Computed values

rev-vdW-DF2 run on gaseous Cu(C7H11N2)(C6H12) (C7H11N2 has SMILES CC([NH-])=CC1=NCCC1, C6H12 has SMILES C=CC(C)(C)C), from the P212121 crystal, 4 f.u. per primitive cell finished: lowest harmonic wavenumber = 33 cm-1